Task: estimate the HSE06-D3//r²SCAN+rVV10 result for benzene adsorbed on bare monoclinic HfO2(-111) (0.76 intact molecules per nm²).
Answer: E<sub>slab</sub>+ads − E<sub>slab</sub> − E<sub>ads</sub>,free -1.04 eV

Task: estimate the r²SCAN+rVV10 result for HNMe2 on bare TaC(100) (0.78 intact molecules per nm²).
Answer: Q<sub>Bader</sub>(adsorbate), net 0.02 e and change in surface work function due to the adsorbate -0.65 eV

Q: What does LAK ΔSCF on r²SCAN geometries give for an In atom (with a share of the trapped electrons; neighbours O at 2.06, 2.17, 2.35 and 2.48 Å; nearest metal In at 2.73 Å; 4.89 Å from the defect) at interstitial H (charge -1; as a hydroxyl; nearest metals Zn at 2.6 Å, In at 2.7 Å, Ga at 2.8 Å, Zn at 2.8 Å and In at 2.8 Å) in amorphous multicomponent oxide with In, Ga and Zn cations in a mole ratio of 5:1:6 (remark: not checked against measurements; a learned potential made the glass; it may ionize in a larger cell; metals trap two of the electrons, and in HSE06 such forms are almost never as stable as charge +1; without the cell's charged background, about 0.2 eV higher per unit of positive charge)?
A: The E<sub>B</sub>(In 3d) − ⟨E<sub>B</sub>(In 3d, defect-free film)⟩ is -0.55 eV.

Q: What does r²SCAN give for N on B's site in BN (space group F-43m) (net spin 1 μB at charge -1 and 0 μB at charge -2, in a metastable form at charge -2) (remark: such energies were too low in their lab check)?
A: The vertical photoionization energy for electron emission from charge state -2 is 0.94 eV and the vertical optical emission energy, defect to valence band, charge -2 before capture is 4.06 eV.

Q: What does r²SCAN give for a Cd-on-Mo substitution in Mo<sub>2</sub>C (molybdenum hemicarbide) (space group Pbcn, No. 60) (rich limits from the elemental reference phases or the onset of spontaneous vacancy formation, neglecting secondary compound phases) (remark: not checked against measurements)?
A: The solution energy of Cd under Mo-rich conditions, relative to bulk Cd is 2.72 eV and the solution energy of Cd under C-rich conditions, relative to bulk Cd is 2.47 eV.

Task: estimate the TASK result for N on O's site near the interface of SiO2 on Si(001) (5.5 Å deep in the a-SiO<sub>2</sub> layer measured from interface 2, bonded to 2 Si) (remark: one site in one model; shallow levels aren't counted).
Answer: equilibrium charge state for any Fermi level position in the Si gap -1 e

Task: estimate the r²SCAN result for F on S's site next to Se on S's site in 2H-MoS2 (space group P63/mmc) (2H polytype, at the measured lattice, charge +1, atom: F with 3 Mo at 2.21 Å and 1 S at 2.80 Å, part of the defect).
Answer: ground-state Bader charge of F -0.71 e

Q: What does r²SCAN+rVV10 give for a single NbOI<sub>2</sub>-type layer of NbOClBr placed with Cl at the top and Br at the bottom (coherent switching, fixed cell, transition state) (remark: not checked against measurements)?
A: The d<sub>min</sub>(Nb–O) for Nb with CN = 6 is 1.82 Å, the maximum Nb-O distance for Nb with 6 neighbors is 2.05 Å, the d<sub>min</sub>(Nb–Cl) for Nb with CN = 6 is 2.45 Å, the maximum Nb-Cl distance for Nb with 6 neighbors is 2.55 Å, the d<sub>min</sub>(Nb–Br) for Nb with CN = 6 is 2.58 Å and the maximum Nb-Br distance for Nb with 6 neighbors is 2.66 Å.

Q: What does PBEsol on HSE06 geometries give for the La–H complex (La<sub>Zr</sub>–H<sub>i</sub>) in zircon (ZrSiO<sub>4</sub>) (charge -1, spin 1/2, about C1 symmetry, nucleus: O with 1 Si at 1.61 Å and 2 Zr at 2.18 to 2.21 Å, 2.21 Å from the atom with the most spin) (remark: this charge is never the stable one)?
A: The a<sub>iso</sub>(¹⁷O) is 5.81 MHz, the ¹⁷O anisotropic HFCC A<sub>aniso</sub> (A∥ = A<sub>iso</sub> + 2A_aniso) is -1.06 MHz, the ¹⁷O quadrupole coupling constant is -2.41 MHz and the Voronoi spin population of the atom is 0.035 electrons.

Q: What does r²SCAN+rVV10//rev-vdW-DF2 give for adsorbed CH<sub>3</sub>CC on Al-terminated Ni<sub>2</sub>Al<sub>3</sub>(10-11) (remark: the same calculation in rev-vdW-DF2 missed its lab check)?
A: The formation energy relative to CH<sub>4</sub>(g) and H<sub>2</sub>(g) is 3.40 eV.

Q: What does HSE give for an added N atom (bonded to 2 H at 1.01 to 1.02 Å and 1 C at 1.38 Å; 0.7 Å into the amorphous SiO2 from the interface at the C face (000-1) of 4H-SiC) at a C dangling bond (backed by three Si) with added NH2 (charge +1; spin moment 1 μB; 0.6 Å into the amorphous SiO2 from the interface at the C face (000-1) of 4H-SiC) in a stack of SiO<sub>2</sub> on polar 4H-SiC surfaces (remark: one small model of the interface)?
A: The N IAO charge (ground state) is -0.33 e.

Q: What does HSE06 ΔSCF on r²SCAN+rVV10 geometries give for a surface N atom (bonded to 2 Si, and to C of the adsorbate; 0.3 Å below the adsorbate-free surface's top heavy atom) beside reacted CHF3 (split into CHF (on N) and 2 × F (on Si)) on bare (0001) β-Si<sub>3</sub>N<sub>4</sub> (coverage 0.67 × 10¹⁴ cm⁻²) (remark: its lab check passed, but had no case like this; the surface is metastable, as it has a lower form; other products may be lower; less sure, as electrons probably drifted into a level that the hole pulls down)?
A: The N 1s BE (vs. E<sub>vac</sub> of the adsorbate-free surface, one-point calibration to experiment) is 405.37 eV and the E<sub>B</sub>(N 1s) − E<sub>B</sub>(substrate N 1s) is 2.71 eV.

Q: What does HSE06 ΔSCF on r²SCAN+rVV10 geometries give for an F atom (bonded to In of the surface) of the adsorbed product of the step WF6 → WF5* + F* on bare InAs(110) surface (coverage 0.64 × 10¹⁴ cm⁻²) (remark: its lab check passed, but had no case like this; the product may have lower forms)?
A: The F 1s BE (vs. E<sub>vac</sub> of the adsorbate-free surface, one-point calibration to experiment) is 687.14 eV.

Q: What does r²SCAN+rVV10 give for a surface S atom (bonded to H and Zn, and to O of the adsorbate; donating an H bond to S; 0.2 Å below the adsorbate-free surface's top heavy atom) beside reacted atomic O (turned into OH (with H from the slab, on S)) on zinc-blende ZnS(110) at one H<sub>2</sub>S per top Zn, of which 1/3 have split into SH and H (coverage 0.82 × 10¹⁴ cm⁻²) (remark: the surface is metastable, as it has a lower form; other products may be lower)?
A: The bond distance R(S–H) is 1.38 Å, the bond distance R(S–Zn) is 2.42 Å, the bond length between surface S and adsorbate O is 1.64 Å and the H-bond distance between its own H and the accepting S atom is 2.24 Å.

Q: What does LC-ωPBE-D3(BJ)/SMD//B3LYP-D4 give for the wet chemical oxidation of the Ge-Se bond in GeSe (cluster model GeH<sub>2</sub>(OH)-SeGeH<sub>3</sub>) by aqueous Br<sub>2</sub> (stepwise oxidative pathway, 1 M etchant, 3 added explicit waters) (remark: this method missed its lab check; no saddle was found, so a constrained structure stands in for it)?
A: The Gibbs energy of the second transition state relative to the separated reactants (Ge-O forms, Ge-Se breaks and Br-Br breaks, 25 °C) is 13.5 kJ/mol.

Task: estimate the LDA + Kubo-Greenwood on PBEsol geometries result for Hf randomly substituted for Cu in Cu (copper) (space group Fm-3m, No. 225) (2.9 defects per 100 lattice sites, static lattice, directionally averaged).
Answer: ρ<sub>res</sub> 26.0 μΩ-cm and residual electrical resistivity normalized by defect concentration 9.0 μΩ cm per % of sites

Task: estimate the rev-vdW-DF2 with HSE06 band edges result for an Ar interstitial in greenockite (cadmium monosulfide) (using elemental reference phases for the atomic chemical potentials) (remark: a lower state may be missing; not checked against measurements).
Answer: defect formation energy at mid-gap 2.13 eV and most stable charge state with the Fermi level at midgap 0.00 e

Q: What does r²SCAN+rVV10 give for an isolated silver adatom on the (0001) surface of ruthenium subjected to 1.5% tensile biaxial strain (remark: the program warned about an electronic state)?
A: The energy in the hcp hollow less that in the fcc hollow is -0.009 eV.

Task: estimate the r²SCAN+rVV10 result for the reaction Ge-Se + H2 → Ge-H + H-Se of one molecule with one Ge-Se bond in GeSe in the amorphous state (in the final state of the reaction at Ge in 3-fold Se coordination, cleaving a typical 2.52 Å bond to Se that linked 2 Ge at an angle of 109°) (remark: a learned potential made the glass; the attacked bond doesn't fully break).
Answer: r(Ge_attacked–Se_leaving) 2.67 Å, Ge···H separation of the attacked centre and the guest molecule's attacking atom 1.58 Å, interatomic distance between the reacting molecule's attacking H and the migrating H 3.93 Å and distance of the transferred hydrogen atom from the leaving selenium atom 1.49 Å

Task: estimate the HSE06 ΔSCF result for an O atom (bonded to 1 H at 0.97 Å, 2 In at 2.14 to 2.20 Å and 1 Zn at 2.21 Å; bonded to the added H; 0.6 Å into the amorphous InGaZnO4 from the interface) at a Ga vacancy with added H (charge -2; 1.1 Å into the amorphous InGaZnO4 from the interface) in a stack of amorphous SiO2 on amorphous InGaZnO4 (model 2) (remark: atoms' shifts narrowly missed their lab check; one small model of the interface; includes a wider rearrangement of the stack; atoms move off their sites).
Answer: O 1s CLS vs. the same atom with the defect absent 0.85 eV

Q: What does r²SCAN+rVV10 give for Si_W–V_S complex in free-standing monolayer 2H-WS<sub>2</sub> (remark: not checked against measurements)?
A: The pairing energy (> 0 is attractive) for neutral defects is 1.71 eV.

Q: What does r²SCAN-D4/SMD//B3LYP-D4 give for the reaction of HBr with Al(OH)<sub>2</sub>(H<sub>2</sub>O)–OAl(OH)<sub>2</sub>(H<sub>2</sub>O) (model compound for Al<sub>2</sub>O<sub>3</sub>) that cleaves the Al–O linkage in aqueous solution (extra explicit H2O: 3, etchant: 1 mol/L, preassociated, pathway: direct, no adduct) (remark: this method missed its lab check; includes the metal's uptake of water; the metal may hold too few waters; forms with a further bridge, which can be much lower, were left out)?
A: The free energy of the pre-reaction complex with respect to the isolated reactants at 25 °C is -47.0 kJ/mol and the Gibbs energy ΔG of the post-reactive complex relative to the reactants at infinite separation (25 °C) is -15.0 kJ/mol.

Q: What does TASK on r²SCAN geometries give for Fd-3m diamond doped to a level of 2.8×10²¹/cm³ by replacing 1.56% of its C with In (periodically doped with neutral impurities, r2SCAN cell parameters from before doping, excluding SOC) (remark: not checked against measurements; its carriers are neither clearly free nor bound)?
A: The shift of the conduction band minimum on doping, referenced to the host atomic cores is 0.060 eV, the spectral weight retained by the conduction band edge is 88 %, the In contribution to the conduction band minimum is 3.1 % and the minority-minus-majority spin splitting of the conduction band minimum (CBM) is 0.024 eV.

Q: What does r²SCAN+rVV10 give for polar orthorhombic HfO<sub>2</sub> (space group 29) with cation-site Y at 6.25% and compensating O vacancies on 1.56% of the O sublattice ((001) thin film, in-plane biaxial strain -2%, one Hf<sub>30</sub>Y<sub>2</sub>O<sub>63</sub> quasirandom supercell, homogeneous ferroelectric switching along the polar/spacer layer-exchange path) (remark: this method missed its lab check; real films switch at far lower fields)?
A: The forward-switching intrinsic E<sub>c</sub>, from the steepest gradient of the energy–polarization path is 14.9 MV/cm and the intrinsic coercive field from max. dE/dP along the path, backward switching is 11.6 MV/cm.